Compound; Symmetry; System; Functional; Remark; Axial hyperfine parameter b of ⁹¹Zr (defined by A∥ = a + 2b) [MHz]
baddeleyite (ZrO2); -; Mg–Si defect pair (Mg_{Zr}–Si_{Zr}), charge -1, spin 1/2, about C1 symmetry, nucleus: Zr with 7 O at 2.04 to 2.30 Å, 2.15 Å from the atom with the most spin; PBEsol on HSE06 geometries; "this charge is never the stable one; the isotropic part lacks core polarization"; -0.73
HfZrO4; Pc, no. 7; W–O defect pair (W_{Hf}–O_{i}), polar orthorhombic phase, Hf and Zr in alternate (001) planes, charge -2, spin 1, about C1 symmetry, nucleus: Zr with 8 O at 2.06 to 2.87 Å, 3.51 Å from the atom with the most spin; PBEsol on HSE06 geometries; "hardly checked against measurements for such a metal; the isotropic part lacks core polarization"; -0.26